Relaxed structures from a DFT study of a Ga vacancy near the interface of Si3N4 on the polar faces of Al0.25Ga0.75N

They can include metastable forms and reference structures, such as a clean host or a free molecule. Learned potentials proposed many of the starting structures, and made any amorphous part.

A periodic cell (Al20Ga54H21N146Si50, charge -1), relaxed in r2SCAN:
291
Lattice="11.4786 0 0 -0.4415 11.4701 0 -0.3003 -0.2072 23.7841" pbc="T T T"
H 7.257 10.33 0.006
N 10.197 1.198 0.465
N 0.042 6.627 0.532
N 9.174 4.404 0.672
N 6.989 1.977 0.768
N 3.832 2.711 0.831
N 0.751 3.518 0.831
N 6.09 5.021 0.763
N 2.126 8.895 0.822
N 10.561 9.678 0.802
N 4.303 11.078 0.771
N 1.636 0.413 0.92
N 3.103 5.798 0.921
N 8.302 7.365 0.904
N 5.238 8.037 0.891
N 7.465 10.423 0.99
Ga 8.738 2.495 1.244
Al 0.407 1.673 1.348
Ga 10.139 7.856 1.323
Al 9.248 10.963 1.303
Ga 6.535 0.278 1.425
Ga 3.356 0.889 1.436
Ga 5.689 3.183 1.4
Ga 10.951 4.866 1.396
Ga 7.836 5.567 1.441
Al 4.761 6.265 1.444
Ga 1.796 7.045 1.364
Al 0.839 10.185 1.399
Ga 2.58 4.095 1.456
Ga 6.982 8.63 1.523
Ga 3.9 9.327 1.488
N 8.789 2.51 3.244
N 9.226 10.933 3.214
N 0.36 1.75 3.256
N 10.964 4.836 3.3
N 1.742 7.106 3.349
N 10.102 7.836 3.273
N 0.862 10.072 3.303
N 6.524 0.205 3.364
N 3.489 0.949 3.376
N 5.662 3.314 3.353
N 2.576 4.053 3.398
N 7.823 5.537 3.356
N 4.823 6.323 3.361
N 6.94 8.609 3.424
N 3.896 9.317 3.407
Ga 1.681 0.438 3.925
Ga 10.1 1.235 3.937
Ga 6.999 2.007 3.941
Al 3.042 5.825 3.928
Ga 10.549 9.646 3.924
Ga 3.901 2.746 3.992
Ga 0.804 3.51 3.968
Ga 9.203 4.281 3.954
Al 6.087 5.051 3.973
Ga -0.028 6.602 3.976
Ga 8.324 7.339 3.958
Al 5.213 8.075 4.009
Al 2.135 8.852 3.99
Ga 7.453 10.427 3.961
Ga 4.341 11.139 4.038
N 3.002 5.837 5.846
N 1.69 0.457 5.878
N 10.102 1.223 5.876
N 6.992 1.95 5.905
N 3.896 2.742 5.93
N 0.777 3.538 5.918
N 9.256 4.296 5.899
N 6.106 5.035 5.854
N -0.014 6.545 5.907
N 8.316 7.353 5.874
N 5.185 8.125 5.884
N 2.165 8.84 5.877
N 10.536 9.642 5.863
N 7.414 10.444 5.897
N 4.365 11.124 5.984
Al 6.551 0.2 6.539
Ga 8.773 2.487 6.523
Ga 5.671 3.252 6.539
Ga 2.571 4.046 6.527
Al 10.988 4.805 6.524
Ga 7.876 5.559 6.498
Ga 4.776 6.317 6.519
Al 1.722 7.095 6.487
Ga 10.108 7.859 6.508
Ga 6.975 8.639 6.498
Al 3.883 9.358 6.531
Ga 3.442 0.952 6.577
Ga 0.385 1.726 6.563
Ga 0.822 10.133 6.583
Ga 9.216 10.899 6.555
N 6.518 0.211 8.441
N 11.01 4.775 8.42
N 7.814 5.535 8.43
N 1.737 7.094 8.377
N 10.05 7.699 8.359
N 6.939 8.618 8.442
N 3.94 9.318 8.42
N 9.087 11.015 8.429
N 3.433 1.017 8.537
N 0.426 1.699 8.534
N 8.766 2.51 8.462
N 5.636 3.28 8.495
N 2.619 4.009 8.487
N 4.829 6.31 8.477
N 1.03 10.238 8.46
Ga 9.21 4.32 9.022
Al 6.107 5.028 9.049
Ga -0.037 6.63 9.017
Ga 8.325 7.368 9.001
Al 5.228 8.086 9.032
Ga 10.106 1.196 9.121
Ga 6.992 1.988 9.088
Al 3.905 2.762 9.106
Ga 0.849 3.509 9.132
Ga 3.02 5.821 9.089
Ga 2.129 8.868 9.122
Ga 7.444 10.396 9.089
Ga 4.297 11.127 9.062
Al 1.71 0.435 9.186
N 6.14 5.016 10.944
N -0.008 6.671 10.946
N 8.357 7.406 10.917
N 5.22 8.094 10.922
N 3.915 2.784 11.011
N 9.203 4.327 10.952
N 2.97 5.856 11.043
N 4.27 11.057 11.013
N 1.713 0.482 11.127
N 10.08 1.313 11.063
N 7.047 1.987 11.066
N 0.825 3.512 11.135
N 2.183 8.825 11.101
N 7.446 10.421 11.055
Ga 10.975 4.893 11.509
Ga 10.119 7.969 11.549
Ga 6.481 0.167 11.585
Al 8.796 2.588 11.575
Ga 5.688 3.245 11.628
Ga 7.88 5.643 11.565
Ga 4.792 6.282 11.553
Ga 6.996 8.612 11.56
Al 3.932 9.274 11.605
N 10.578 9.817 11.629
Ga 3.503 0.986 11.697
Al 0.358 1.722 11.662
Al 1.674 7.096 11.675
Ga 2.605 4.073 11.778
Ga 9.151 11.042 11.78
Ga 0.952 10.145 11.916
H 0.231 1.557 13.244
H 3.868 1.183 13.31
N 6.088 -0.013 13.416
N 8.931 2.953 13.389
N 10.804 5.196 13.448
N 8.079 5.778 13.495
N 5.014 6.112 13.457
N 9.987 7.763 13.471
N 6.981 8.286 13.453
N 1.403 7.165 13.557
N 4.071 8.689 13.566
N 5.572 3.161 13.716
N 2.951 4.281 13.662
N 8.994 0.032 13.833
H -0.01 4.522 13.856
Si 9.154 4.569 13.927
H 4.276 9.627 13.95
N 1.639 9.852 13.86
H 6.543 3.393 13.953
Si 8.39 7.421 14.002
Si 5.494 7.622 14.043
Si -0.2 6.832 14.112
Si 4.559 4.658 14.207
H 0.44 2.654 14.292
Si 2.401 8.351 14.329
H 9.303 10.993 14.347
Si 5.535 1.331 14.399
Si 6.938 11.207 14.496
Si 8.805 1.735 14.574
N 0.55 3.385 15.012
N 7.21 1.406 15.136
Si 2.17 3.899 15.121
Si 0.907 10.605 15.126
N 1.513 0.811 15.383
N 10.675 10.64 15.54
N 9.206 4.333 15.599
N 3.366 2.735 15.709
N 8.47 7.872 15.71
N 4.634 0.449 15.771
N 10.075 1.842 15.778
N 5.693 7.654 15.76
N 6.579 10.184 15.793
N 4.709 4.834 15.944
N -0.379 6.794 15.869
Si 10.611 3.459 16.026
N 2.812 8.04 16.023
Si -0.118 0.807 16.129
Si 3.012 1.175 16.147
H 9.053 5.13 16.202
N 1.95 5.252 16.252
Si 7.036 8.598 16.291
Si 9.809 7.591 16.746
Si 4.538 3.342 16.834
Si 4.377 7.927 16.756
N 1.29 10.034 16.775
Si 5.257 10.866 16.776
H 6.403 2.047 16.901
Si 0.499 5.752 17.005
Si 3.447 5.394 17.053
Si -0.363 10.204 17.161
N 4.249 9.572 17.4
N 11.069 4.21 17.47
Si 2.513 9.162 17.46
N 5.694 2.359 17.574
H 6.811 6.047 17.687
N 2.588 1.354 17.796
N 10.304 8.917 17.799
N -0.155 0.321 17.863
N 9.398 6.439 17.939
N 6.855 0.122 18.032
N 4.062 6.696 17.957
N 7.087 8.768 18.008
N 3.495 4.003 18.054
H 2.02 0.622 18.195
N 0.607 6.744 18.445
H 8.75 2.138 18.488
Si 7.928 5.994 18.643
Si 7.371 10.36 18.734
Si 2.667 2.735 18.792
Si 10.059 3.886 18.906
Si 5.92 1.278 19.003
N 9.635 2.206 18.986
N 8.352 4.43 19.192
Si 10.566 6.512 19.223
N 2.11 8.843 19.198
Si 10.357 0.685 19.279
N 8.976 10.67 19.366
Si 10.11 9.295 19.499
Si 6.501 8.126 19.571
Si 4.275 6.277 19.677
N 4.977 -0.058 19.808
N 1.288 3.027 19.819
Si 1.605 7.264 19.798
N 10.925 4.978 19.932
N 3.799 2.309 19.988
N 5.424 4.904 20.018
N 2.564 5.857 20.131
N 7.498 6.862 20.098
N 4.894 7.923 20.128
N 6.395 2.48 20.225
N 9.901 7.769 20.172
N 6.637 9.755 20.172
Si 7.108 4.047 20.291
N 2.14 0.317 20.365
Si 1.718 10.061 20.438
Si 1.12 4.652 20.468
N -0.028 9.887 20.456
Si 3.772 0.746 20.649
Si 4.891 3.372 20.611
Si 4.781 9.74 20.656
Si 1.125 1.595 20.906
N 10.985 0.934 20.997
H -0.387 10.704 20.968
Si 8.694 7.372 21.32
N 0.706 7.366 21.418
H 0.166 8.231 21.377
N 3.138 9.877 21.53
Si 7.261 10.095 21.769
N 8.365 0.284 22.01
N 7.348 4.32 22.03
N 0.772 4.827 22.18
N 9.545 6.027 22.212
N 8.207 8.747 22.168
N 4.072 0.942 22.327
N 4.508 3.647 22.267
N 5.53 10.151 22.258
H 7.564 0.824 22.363
Si 9.806 1.256 22.376
N 1.668 2.297 22.39
N 10.108 3.035 22.371
H 5.476 6.138 22.391
Si -0.164 6.24 22.502
Si 8.957 4.402 22.686
Si 5.765 4.747 22.797
Si 4.049 10.829 22.81
Si 3.423 2.412 22.897
Si 0.37 3.348 22.895
H 1.904 8.668 23.585
H 10.207 9.447 23.562
H 7.945 7.309 23.677
H 4.96 7.884 23.655

A periodic cell (Al20Ga54H21N146Si50, charge +1), relaxed in r2SCAN:
291
Lattice="11.4786 0 0 -0.4415 11.4701 0 -0.3003 -0.2072 23.7841" pbc="T T T"
H 7.216 10.332 0.012
N 10.187 1.205 0.47
N 0.034 6.631 0.535
N 9.167 4.408 0.676
N 6.98 1.986 0.789
N 3.824 2.717 0.83
N 0.74 3.522 0.835
N 6.08 5.031 0.761
N 10.551 9.685 0.825
N 4.296 11.082 0.774
N 3.095 5.802 0.944
N 8.289 7.373 0.907
N 5.232 8.043 0.899
N 2.109 8.905 0.854
N 1.622 0.417 1.012
N 7.447 10.428 0.992
Ga 8.733 2.503 1.231
Al 0.381 1.691 1.349
Ga 10.125 7.853 1.306
Al 9.226 10.977 1.283
Ga 6.524 0.285 1.42
Ga 3.365 0.901 1.422
Ga 5.678 3.198 1.387
Ga 2.567 4.095 1.446
Ga 10.941 4.873 1.387
Ga 7.824 5.572 1.429
Al 4.757 6.27 1.438
Ga 1.782 7.042 1.352
Al 0.819 10.182 1.431
Ga 6.975 8.637 1.526
Ga 3.898 9.333 1.478
N 9.196 10.951 3.21
N 0.325 1.771 3.272
N 8.774 2.52 3.251
N 10.95 4.85 3.301
N 10.083 7.841 3.277
N 6.509 0.213 3.372
N 3.488 0.963 3.378
N 5.646 3.329 3.351
N 2.561 4.054 3.401
N 7.811 5.547 3.353
N 4.814 6.334 3.366
N 1.727 7.104 3.355
N 6.934 8.623 3.439
N 3.889 9.324 3.411
N 0.829 10.071 3.376
Ga 1.673 0.486 3.841
Ga 10.068 1.244 3.938
Ga 6.981 2.024 3.919
Ga 9.188 4.293 3.941
Al 3.035 5.824 3.91
Al 2.146 8.83 3.948
Ga 10.465 9.648 3.894
Ga 3.894 2.763 3.981
Ga 0.787 3.533 3.959
Al 6.077 5.061 3.965
Ga -0.045 6.609 3.971
Ga 8.309 7.338 3.956
Al 5.209 8.08 4.005
Ga 7.436 10.443 3.959
Ga 4.332 11.147 4.025
N 2.991 5.844 5.845
N 1.68 0.478 5.878
N 10.072 1.229 5.901
N 6.969 1.967 5.893
N 3.88 2.748 5.929
N 0.761 3.542 5.918
N 9.241 4.312 5.892
N 6.095 5.049 5.852
N -0.031 6.559 5.913
N 8.312 7.365 5.883
N 5.176 8.138 5.891
N 2.154 8.845 5.882
N 10.454 9.674 5.891
N 7.399 10.468 5.918
N 4.347 11.131 5.985
Ga 0.789 10.139 6.139
Al 6.526 0.229 6.523
Ga 0.354 1.747 6.547
Ga 8.738 2.521 6.503
Ga 5.658 3.27 6.526
Ga 2.555 4.049 6.516
Al 10.97 4.81 6.517
Ga 7.862 5.571 6.498
Ga 4.768 6.322 6.514
Al 1.704 7.078 6.48
Ga 10.091 7.852 6.528
Ga 6.974 8.647 6.492
Al 3.889 9.372 6.517
Ga 3.446 0.967 6.555
Ga 9.143 10.958 6.643
N 6.518 0.232 8.426
N 8.742 2.509 8.441
N 10.995 4.777 8.411
N 7.817 5.562 8.429
N 1.728 7.082 8.374
N 10.101 7.808 8.401
N 6.977 8.667 8.437
N 3.915 9.335 8.413
N 3.4 0.986 8.526
N 0.378 1.659 8.52
N 5.617 3.295 8.484
N 2.595 3.986 8.481
N 4.828 6.331 8.476
N 0.627 10.132 8.72
Ga 9.196 4.325 9.026
Ga -0.064 6.613 9.037
Ga 8.359 7.387 9.016
Al 5.269 8.1 9.036
N -0.478 9.921 9.018
Ga 7.483 10.464 9.044
Ga 10.017 1.168 9.071
Ga 6.969 2.016 9.09
Al 3.905 2.767 9.11
Ga 0.81 3.524 9.141
Al 6.112 5.043 9.053
Ga 3.035 5.778 9.099
Ga 4.316 11.139 9.093
Ga 2.326 8.664 9.226
Al 1.736 0.624 9.274
N 9.201 4.32 10.944
N 6.138 5.013 10.942
N 8.371 7.399 10.92
N 5.224 8.106 10.915
N 10.06 1.284 11.008
N 3.911 2.769 11.003
N 2.973 5.847 11.038
N -0.002 6.657 10.952
N 7.478 10.431 11.007
N 4.282 11.06 11.019
N 1.707 0.472 11.125
N 7.041 1.995 11.052
N 0.816 3.493 11.13
N 2.202 8.816 11.115
Ga 10.966 4.885 11.53
N 10.609 9.807 11.476
Ga 6.503 0.18 11.588
Al 8.791 2.583 11.565
Ga 5.681 3.245 11.641
Ga 7.879 5.64 11.581
Ga 4.798 6.282 11.563
Ga 10.129 7.968 11.594
Ga 7.018 8.611 11.555
Ga 3.504 0.982 11.745
Al 0.328 1.71 11.661
Al 1.67 7.061 11.709
Al 3.965 9.287 11.658
Ga 2.606 4.057 11.793
Ga 9.182 11.017 11.792
Ga 0.936 10.129 11.967
H 0.177 1.494 13.229
H 3.71 1.128 13.312
N 6.114 0.018 13.416
N 8.957 2.936 13.373
N 6.995 8.282 13.441
N 10.806 5.189 13.453
N 8.073 5.759 13.496
N 5.012 6.115 13.455
N 9.998 7.781 13.498
N 1.404 7.156 13.565
N 4.08 8.694 13.573
N 5.585 3.148 13.724
N 2.958 4.278 13.658
N 9.028 0.005 13.814
N 1.635 9.841 13.849
H 6.557 3.404 13.942
H -0.009 4.515 13.869
Si 9.154 4.558 13.929
Si 8.408 7.406 14.007
Si 5.509 7.619 14.049
H 4.276 9.622 13.987
Si -0.21 6.831 14.126
Si 4.562 4.661 14.216
H 0.455 2.641 14.309
Si 2.403 8.337 14.341
H 9.331 10.973 14.352
Si 5.626 1.349 14.458
Si 6.97 11.187 14.493
Si 8.851 1.722 14.567
N 0.561 3.386 15.008
Si 2.181 3.898 15.126
Si 0.917 10.602 15.129
N 7.27 1.392 15.152
N 1.535 0.808 15.376
N 10.688 10.64 15.535
N 9.208 4.31 15.597
N 3.383 2.74 15.706
N 8.471 7.853 15.715
N 4.67 0.465 15.767
N 10.105 1.833 15.769
N 5.701 7.654 15.758
N 6.595 10.176 15.79
N 4.716 4.84 15.946
N -0.375 6.784 15.876
Si 10.624 3.455 16.032
N 2.819 8.037 16.022
Si -0.093 0.802 16.137
Si 3.033 1.179 16.143
H 9.033 5.101 16.203
N 1.957 5.252 16.25
Si 7.047 8.588 16.3
Si 4.548 3.347 16.843
Si 9.811 7.58 16.751
Si 4.386 7.926 16.758
N 1.297 10.023 16.767
Si 5.277 10.864 16.782
H 6.437 2.072 16.934
Si 0.506 5.747 17.012
Si 3.45 5.396 17.058
Si -0.358 10.193 17.158
N 4.255 9.575 17.391
N 11.078 4.206 17.473
Si 2.521 9.162 17.465
N 5.705 2.368 17.586
H 6.813 6.044 17.695
N 2.602 1.352 17.79
N 10.306 8.911 17.797
N -0.141 0.313 17.863
N 9.402 6.43 17.945
N 6.859 0.12 18.036
N 4.067 6.699 17.96
N 7.089 8.766 18.012
N 3.499 4.005 18.056
H 2.042 0.614 18.191
N 0.612 6.742 18.449
H 8.751 2.135 18.493
Si 7.931 5.99 18.65
Si 7.376 10.358 18.74
Si 2.673 2.733 18.792
Si 10.063 3.883 18.91
Si 5.923 1.276 19.013
N 9.642 2.202 18.98
N 8.356 4.426 19.2
Si 10.57 6.508 19.228
N 2.116 8.844 19.199
Si 10.362 0.681 19.273
N 8.982 10.667 19.364
Si 10.114 9.292 19.499
Si 6.504 8.123 19.575
Si 4.278 6.276 19.682
N 4.982 -0.064 19.816
N 1.298 3.025 19.824
Si 1.61 7.264 19.799
N 10.93 4.974 19.938
N 3.807 2.304 19.985
N 5.428 4.903 20.026
N 2.569 5.856 20.136
N 7.501 6.86 20.105
N 4.897 7.923 20.133
N 6.4 2.475 20.238
N 9.905 7.767 20.176
N 6.642 9.752 20.178
Si 7.109 4.045 20.293
N 2.142 0.316 20.366
Si 1.72 10.06 20.438
Si 1.128 4.652 20.468
N -0.025 9.885 20.458
Si 3.774 0.742 20.649
Si 4.894 3.369 20.612
Si 4.785 9.733 20.66
Si 1.126 1.593 20.905
N 10.986 0.935 20.997
H -0.386 10.699 20.97
Si 8.696 7.373 21.323
N 0.709 7.368 21.423
H 0.167 8.232 21.377
N 3.139 9.875 21.537
Si 7.265 10.091 21.774
N 8.366 0.283 22.01
N 7.343 4.323 22.035
N 0.776 4.827 22.186
N 9.545 6.028 22.218
N 8.211 8.745 22.185
H 7.556 0.834 22.319
N 4.068 0.943 22.333
N 4.502 3.65 22.268
N 5.534 10.147 22.269
Si 9.802 1.26 22.357
N 1.659 2.286 22.401
N 10.102 3.037 22.375
H 5.466 6.15 22.393
Si -0.165 6.239 22.492
Si 8.952 4.406 22.682
Si 5.758 4.757 22.787
Si 4.05 10.829 22.804
Si 3.417 2.416 22.889
Si 0.363 3.348 22.891
H 1.871 8.695 23.614
H 10.219 9.459 23.583
H 7.93 7.331 23.68
H 4.962 7.893 23.661

A periodic cell (Al20Ga54H21N146Si50, charge +1), relaxed in r2SCAN:
291
Lattice="11.4786 0 0 -0.4415 11.4701 0 -0.3003 -0.2072 23.7841" pbc="T T T"
H 7.227 10.326 0.011
N 10.198 1.208 0.468
N 0.044 6.63 0.535
N 9.179 4.409 0.683
N 6.995 1.985 0.795
N 3.837 2.721 0.831
N 0.751 3.526 0.837
N 6.093 5.028 0.766
N 2.137 8.895 0.795
N 10.565 9.684 0.788
N 4.31 11.086 0.772
N 1.644 0.433 0.918
N 3.103 5.805 0.948
N 8.299 7.368 0.906
N 5.244 8.041 0.892
N 7.46 10.425 0.99
Ga 8.749 2.5 1.229
Al 0.407 1.683 1.335
Ga 1.794 7.053 1.347
Ga 10.139 7.854 1.287
Al 0.858 10.195 1.347
Al 9.244 10.974 1.268
Ga 6.534 0.282 1.417
Ga 3.368 0.9 1.419
Ga 5.689 3.194 1.389
Ga 2.58 4.095 1.445
Ga 10.955 4.876 1.391
Ga 7.835 5.57 1.435
Al 4.767 6.269 1.434
Ga 6.983 8.633 1.516
Ga 3.905 9.334 1.468
N 9.227 10.943 3.196
N 0.361 1.756 3.259
N 8.796 2.517 3.258
N 10.969 4.848 3.314
N 10.104 7.838 3.258
N 0.899 10.084 3.252
N 6.534 0.206 3.372
N 3.506 0.958 3.366
N 5.669 3.323 3.355
N 2.58 4.053 3.398
N 7.829 5.549 3.367
N 4.828 6.326 3.36
N 1.736 7.113 3.355
N 6.946 8.612 3.434
N 3.905 9.323 3.393
Ga 10.59 9.66 3.807
Ga 1.701 0.446 3.885
Ga 10.104 1.24 3.909
Ga 7 2.014 3.917
Ga 0.811 3.518 3.948
Ga 9.205 4.288 3.939
Al 3.044 5.828 3.898
Ga 8.329 7.348 3.94
Ga 7.457 10.428 3.932
Ga 3.909 2.752 3.977
Al 6.088 5.058 3.963
Ga -0.026 6.616 3.956
Al 5.207 8.078 3.988
Al 2.148 8.861 3.964
Ga 4.346 11.141 4.024
N 10.624 9.673 5.725
N 1.714 0.483 5.848
N 2.991 5.841 5.834
N 10.106 1.207 5.91
N 6.999 1.954 5.901
N 3.908 2.755 5.924
N 0.772 3.554 5.914
N 9.255 4.298 5.904
N 6.114 5.048 5.856
N 8.335 7.376 5.905
N 5.17 8.122 5.866
N 2.178 8.846 5.854
N 7.441 10.437 5.914
N -0.044 6.583 5.957
N 4.384 11.126 5.982
Ga 10.136 7.954 6.355
Ga 9.284 10.852 6.364
Al 6.564 0.206 6.52
Ga 0.413 1.733 6.518
Ga 8.765 2.492 6.49
Ga 5.678 3.258 6.525
Ga 2.579 4.05 6.501
Al 10.981 4.81 6.501
Ga 7.878 5.566 6.474
Ga 4.765 6.318 6.498
Al 1.734 7.116 6.461
Ga 6.924 8.63 6.485
Al 3.878 9.366 6.522
Ga 3.461 0.964 6.564
Ga 0.88 10.165 6.563
N 9.469 8.688 8.164
N 9.131 9.882 8.189
N 6.586 0.194 8.43
N 8.766 2.504 8.445
N 10.99 4.791 8.411
N 7.836 5.586 8.42
N 1.749 7.108 8.36
N 6.765 8.576 8.433
N 3.889 9.324 8.409
N 0.925 10.234 8.432
N 3.442 1.024 8.525
N 0.435 1.703 8.503
N 5.659 3.28 8.488
N 2.624 4.006 8.473
N 4.811 6.289 8.465
Ga 9.183 4.359 9.048
Ga 6.979 1.98 9.111
Al 3.919 2.753 9.107
Al 6.101 5.029 9.055
Ga 3.054 5.798 9.1
Ga 0.213 6.403 9.124
Ga 8.126 7.395 9.061
Al 5.104 8.068 9.052
Ga 2.072 8.937 9.121
Ga 7.306 10.285 9.137
Ga 4.286 11.12 9.059
Al 1.717 0.387 9.166
Ga 10.191 1.54 9.221
Ga 0.903 3.5 9.152
N 6.13 5.018 10.942
N -0.045 6.671 10.941
N 8.349 7.408 10.924
N 5.186 8.089 10.934
N 3.907 2.789 11.002
N 9.183 4.318 10.955
N 2.944 5.854 11.039
N 4.269 11.056 11.001
N 1.703 0.48 11.094
N 10.065 1.319 11.067
N 7.035 1.987 11.068
N 0.809 3.507 11.13
N 2.16 8.83 11.09
N 7.434 10.415 11.051
N 10.564 9.835 11.473
Ga 6.459 0.172 11.607
Al 8.757 2.591 11.617
Ga 5.666 3.245 11.65
Ga 10.946 4.872 11.562
Ga 7.856 5.64 11.607
Ga 4.772 6.279 11.579
Ga 10.098 8.028 11.618
Ga 6.959 8.603 11.599
Al 3.903 9.281 11.628
Ga 3.48 0.979 11.707
Al 0.383 1.699 11.685
Al 1.67 7.115 11.7
Ga 2.607 4.067 11.803
Ga 9.163 11.003 11.8
Ga 0.899 10.142 11.902
H 0.207 1.526 13.249
H 3.744 1.147 13.285
N 6.09 0.014 13.43
N 8.933 2.949 13.405
N 10.794 5.188 13.464
N 8.053 5.756 13.509
N 4.997 6.11 13.463
N 9.976 7.763 13.503
N 6.974 8.269 13.461
N 1.385 7.161 13.558
N 4.058 8.693 13.57
N 5.57 3.152 13.725
N 2.945 4.278 13.667
N 9.002 0.024 13.825
N 1.614 9.846 13.849
H -0.023 4.513 13.888
H 6.54 3.4 13.955
Si 9.138 4.566 13.957
Si 8.39 7.402 14.026
H 4.255 9.625 13.971
Si -0.219 6.836 14.133
Si 5.478 7.619 14.061
Si 4.55 4.657 14.225
H 0.443 2.647 14.32
Si 2.381 8.353 14.34
H 9.31 10.987 14.351
Si 5.583 1.345 14.457
Si 6.947 11.198 14.505
Si 8.823 1.727 14.593
N 0.547 3.394 15.017
Si 2.169 3.9 15.136
Si 0.9 10.607 15.124
N 7.237 1.4 15.16
N 1.515 0.814 15.382
N 10.669 10.646 15.541
N 9.201 4.326 15.621
N 3.371 2.738 15.711
N 8.458 7.853 15.726
N 4.648 0.462 15.777
N 10.088 1.841 15.783
N 5.684 7.655 15.767
N 6.58 10.178 15.795
N -0.384 6.789 15.881
Si 10.614 3.459 16.047
N 4.708 4.837 15.952
N 2.803 8.041 16.025
Si -0.109 0.805 16.144
Si 3.014 1.179 16.151
H 9.038 5.115 16.233
N 1.95 5.255 16.256
Si 7.031 8.59 16.306
Si 4.538 3.345 16.849
Si 9.804 7.586 16.76
Si 4.367 7.929 16.764
N 1.285 10.033 16.77
Si 5.261 10.865 16.789
H 6.422 2.068 16.931
Si 0.501 5.753 17.018
Si 3.443 5.397 17.064
Si -0.369 10.2 17.162
N 4.242 9.576 17.398
N 11.075 4.211 17.484
Si 2.505 9.168 17.466
N 5.697 2.367 17.59
H 6.81 6.046 17.701
N 2.589 1.355 17.798
N 10.298 8.916 17.803
N -0.151 0.318 17.869
N 6.854 0.122 18.037
N 9.398 6.434 17.951
N 4.058 6.7 17.964
N 7.082 8.768 18.017
N 3.492 4.006 18.061
H 2.026 0.62 18.199
H 8.744 2.143 18.512
N 0.608 6.748 18.453
Si 7.927 5.993 18.657
Si 7.372 10.361 18.742
Si 2.666 2.736 18.798
Si 10.062 3.887 18.922
Si 5.92 1.277 19.015
N 9.639 2.207 18.992
N 8.355 4.429 19.206
Si 10.568 6.513 19.234
N 2.109 8.849 19.202
Si 10.358 0.685 19.282
N 8.977 10.671 19.371
Si 10.111 9.298 19.506
Si 6.5 8.126 19.58
Si 4.275 6.28 19.686
N 4.979 -0.059 19.816
N 1.29 3.03 19.826
Si 1.608 7.269 19.803
N 10.929 4.982 19.946
N 3.801 2.311 19.991
N 5.428 4.907 20.027
N 2.566 5.86 20.139
N 7.498 6.864 20.111
N 4.894 7.926 20.136
N 6.397 2.478 20.238
N 9.903 7.772 20.181
N 6.639 9.756 20.18
Si 7.11 4.045 20.298
N 2.141 0.32 20.371
Si 1.717 10.066 20.443
Si 1.128 4.656 20.472
N -0.028 9.89 20.463
Si 4.892 3.374 20.613
Si 3.773 0.747 20.652
Si 4.783 9.739 20.662
Si 1.127 1.599 20.91
N 10.987 0.938 21.002
H -0.388 10.705 20.977
Si 8.695 7.378 21.327
N 0.709 7.374 21.425
H 0.168 8.239 21.382
N 3.14 9.88 21.539
Si 7.264 10.098 21.774
N 8.368 0.289 22.014
N 7.35 4.322 22.04
N 0.78 4.833 22.188
N 9.546 6.034 22.224
N 8.21 8.751 22.186
H 7.559 0.838 22.328
N 4.074 0.949 22.333
N 4.508 3.655 22.271
N 5.535 10.152 22.268
Si 9.807 1.265 22.361
N 1.668 2.301 22.397
N 10.108 3.043 22.378
H 5.478 6.15 22.399
Si -0.161 6.243 22.494
Si 8.959 4.409 22.686
Si 5.767 4.756 22.791
Si 4.053 10.834 22.806
Si 3.423 2.42 22.892
Si 0.372 3.355 22.894
H 10.196 9.447 23.548
H 1.928 8.647 23.558
H 7.932 7.315 23.678
H 4.973 7.888 23.654
